Within PBE0-D3(BJ)//ωB97X-D3(BJ), the gas-phase electron-impact ion-pair formation InOI + e⁻ → InO⁺ (weakly bound complex) + I⁻ + e⁻ (remark: not checked against measurements) is found to have a thermodynamic threshold (T = 0 K) of 8.07 eV. Within B2GP-PLYP-D3(BJ)//ωB97X-D3(BJ), the gas-phase dissociative electron attachment e⁻ + GeMe2(iPr) → GeMe(iPr)⁻ + CH3 (remark: not checked against measurements) is found to have a thermodynamic threshold (T = 0 K) of 1.46 eV.